compound; symmetry; theory; result
YCu3Rh4O12; Im-3; r²SCAN+U; "site-resolved magnetic moment (Cu) 0.63 μB; site-resolved magnetic moment (Rh) 0.43 μB; site-resolved magnetic moment (O) 0.16 μB"
LiPuO2; P21/c, #14; r2SCAN meta-GGA; site-resolved magnetic moment (Pu) 4.31 μB
KAgNpS3; Cmcm, #63; r2SCAN meta-GGA; site-resolved magnetic moment (Np) 3.00 μB
Li4PtGaO6; C2; r2SCAN meta-GGA; site-resolved magnetic moment (Pt) 0.31 μB
UBr2Cl; Cmcm, #63; r²SCAN+rVV10; site-resolved magnetic moment (U) 2.68 μB
Mn3CoPd12; P4/mmm; r2SCAN meta-GGA; site-resolved magnetic moment (Co) 2.35 μB
Ba2AgPtO6; I4/m, #87; r2SCAN meta-GGA; "site-resolved magnetic moment (Ag) 0.36 μB; site-resolved magnetic moment (Pt) 0.65 μB"
VPd8Cu2; C2/m; r2SCAN meta-GGA; site-resolved magnetic moment (V) 1.41 μB
In2CrVO6; R3, #146; r²SCAN+U; "site-resolved magnetic moment (Cr) 2.48 μB; site-resolved magnetic moment (V) 1.55 μB"
FrMn2F6; Fd-3m; r²SCAN+U; site-resolved magnetic moment (Mn) 3.87 μB
NaNpF6; Fm-3m, #225; r²SCAN+U; site-resolved magnetic moment (Np) 1.78 μB
Ca3Ni2Zn2As4; P-3m1, #164; r2SCAN meta-GGA; site-resolved magnetic moment (Ni) 0.21 μB
TiNb3Fe8; R3m, #160; r2SCAN meta-GGA; site-resolved magnetic moment (Ti) -0.96 μB
Ta2Ni3Si; R-3m, #166; r2SCAN meta-GGA; "site-resolved magnetic moment (Ta) 0.44 μB; site-resolved magnetic moment (Ni) 0.56 μB"
PuHI; P4/nmm, #129; r²SCAN+rVV10; "site-resolved magnetic moment (Pu) 4.81 μB; site-resolved magnetic moment (H) 0.04 μB"
Mg2CoRhSb2; Ibam; r2SCAN meta-GGA; "site-resolved magnetic moment (Co) 1.24 μB; site-resolved magnetic moment (Rh) 0.05 μB"